According to r2SCAN+rVV10, a surface P atom (bonded to 3 In, and to F of the adsorbate; 0.5 Å below the adsorbate-free surface's top heavy atom) beside reacted SF6 (split into F3S (with no bond to the surface), 2 × F (on In) and F (on P)) on bare InP(110) (coverage 0.68 per nm²) (remark: other products may be lower) has a length of the shortest phosphorus–indium bond of 2.54 Å, a P-In bond length (max) of 2.59 Å and a d(P–F_ads) of 1.63 Å.